According to GW (G0W0@r2SCAN), monoclinic HgCdSe₂ (#8) has a calculated band gap of 0.47 eV.
At the HSEsol level, MgCdS2 (P4/mmm) (on the lattice of MgCdSe2) shows a calculated smallest direct gap of 1.944 eV.
At the HSE06 level, cubic In₂Mg₆N (#225) shows a formation energy of -0.24 eV/atom.
According to PBEsol, CdO (R3m) (-1% uniaxial strain along [0001]) has an energy relative to the unstrained cell of 0.256 meV/atom and a uniaxial stress, positive in tension of -0.517 GPa.
According to SevenNet-0 (machine-learned potential), Co4SnGe7 (P-43m) has a formation energy of -0.14 eV/atom.
At the PBEsol level, diamond-cubic Ge (P = 1 GPa) (remark: doubtful: the gap is so narrow that the bands may be crossed or inverted) shows a calculated band gap of 0.03 eV.
At the HSE06 level, trigonal CrHfC (#156) shows a lowest optical phonon at the zone centre (negative if imaginary) of 180.8 cm⁻¹.
At the PBEsol level, triclinic GaTlAg₂SSe₃ (#1) shows a formation energy of -0.29 eV/atom.